According to rev-vdW-DF2, RuCl₃* → RuCl₂* + Cl* on Al/Ru-terminated RuAl(110) has a Ru-Cl separation at the saddle point for the dissociating bond of 3.06 Å, a transition-state imaginary-mode wavenumber with immobile slab atoms, sign dropped of 71 cm^-1, a net atomic Bader charges summed over the adsorbate in the transition state of -1.82 e and a zero-point energy contribution to the forward activation barrier of -0.01 eV.